First-principles data

r2SCAN meta-GGA predicts that Re substituting for Sn in Sr2SnO4 (space group P42/ncm) (1 in 4) has a total spin moment ms of the cell of 3 μ_B.
SevenNet-l3i5 (machine-learned potential) gives a neutral As-on-B antisite in Al2BAs3 (space group I-4m2) (30-atom cell, from the pure elements) a formation enthalpy of -0.46 eV.
DFT-LDA gives a Cr-for-Si substitution (site 2 of 3) in HP2-SiS2 (1 in every 12 substituted) a total spin moment ms of the cell of 2 μ_B and a maximum local spin moment of 1.821 μ_B.
r2SCAN+SOC predicts that a B-for-C substitution in Hf4C2SbTe (space group #187) (1 in every 8 substituted) has a density of states within about 0.4 eV of the Fermi energy of 0.340 states/eV per atom.
vdW-DF-C09 gives a N-for-O substitution (6-fold site) in La2O3 (space group #12) (doped at 1 in 18, biaxially strained by -1% in the (11-20) plane) (remark: doubtful: it includes the strain energy of another functional's geometry) an energy of substitution of 5.11 eV.
PET-OMat-S (machine-learned potential) gives TiFe3Al2 (space group #123) a single-crystal elastic constant C44 of 97.32 GPa, a ν_VRH of 0.273, a vL (polycrystal) of 6.730 km s⁻¹, a transverse acoustic velocity vT in polycrystalline form of 3.759 km s⁻¹ and a θD from elastic constants of 540.0 K.
HSE06 hybrid DFT gives Bi substituting for Mo in W2TiMoTe8 (space group P1) (1 in 4) (remark: doubtful: it includes the strain energy of another functional's geometry) an energy of substitution of 1.80 eV.
r2SCAN meta-GGA gives a (001) film of Ca4PtAu (about 11 Å thick (on the ordered crystal's own axes), with Cd for the outermost Ca) a density of states within about 0.2 eV of the Fermi energy of 0.623 states/eV per atom.